Simulation summary

Compound & Symmetry & System & Method & Remark & Residual resistivity in the dilute limit (averaged over directions) [μΩ cm per at.%] & Residual resistivity in the dilute limit (along a) [μΩ cm per at.%] & Residual resistivity in the dilute limit (along c) [μΩ cm per at.%] \\
\hline
Al3Zr4 & P6/mmm & O at a vacancy of Al near Al on Zr's site, on one Zr 2d site & r2SCAN + defect scattering theory & not checked against measurements & 63.0 & 84.3 & 20.5 \\